## Sc$_2$Ni$_2$O$_5$ (space group P$\bar{1}$, No. 2)
r2SCAN+U results
largest atomic moment: 1.68 μB
magnetisation: 0.00 T
lead of parallel spins over the best other order: -51 meV per magnetic atom

## Ni$_3$Tc$_2$MoSi$_3$ (space group Pnma, No. 62)
r2SCAN meta-GGA results
remark: the magnetic order is undecided
net moment: 0.08 μB/atom

## SnSiSe$_3$ (space group P2$_1$/m, No. 11)
rev-vdW-DF2 results
energy of formation: -0.39 eV/atom

## BaTiP2 (space group R-3m)
r2SCAN meta-GGA results
energy of formation: -1.09 eV/atom

## Sc$_6$FeCu$_5$O$_{13}$ (space group P$\bar{6}$m2, No. 187)
r2SCAN+U results
remark: the magnetic order is undecided
largest atomic moment: 3.82 μB
magnetisation: 0.06 T
lead of parallel spins over the best other order: -258 meV per magnetic atom

## VRu$_2$O$_6$ (space group C2/m, No. 12)
r2SCAN+U results
net moment: 0.11 μB/atom

## Sr7Cu4Tc6O21 (space group P-1)
r2SCAN+U results
largest atomic moment: 1.50 μB
magnetisation: 0.00 T
lead of parallel spins over the best other order: -318 meV per magnetic atom

## Fe$_2$Sr$_3$B$_4$C$_4$AsP (space group Pcca, No. 54)
r2SCAN meta-GGA results
density: 4.51 g/cm³
energy above competing phases: 67 meV/atom
cohesive energy: 5.58 eV/atom
states at Fermi level: 0.05 per eV per atom

## Mn$_6$ZnO$_7$ (space group R3, No. 146)
r2SCAN+U results
energy of formation: -1.92 eV/atom

## Sr2YSnN3 (space group P21/m)
r2SCAN meta-GGA results
volume: 19.3 Å³/atom

## monoclinic double perovskite MnNiLu$_2$O$_6$
r2SCAN+U results
energy of formation: -2.84 eV/atom

## CuNiF7 (space group Imma)
r2SCAN meta-GGA results
largest atomic moment: 1.13 μB
magnetisation: 0.00 T
lead of parallel spins over the best other order: -28 meV per magnetic atom